Computed values

1. Ba2Au2GaSn (Pmc2_1), 1:1 superlattice: r²SCAN average bond length from Ga to its 4 closest atoms 2.890 angstrom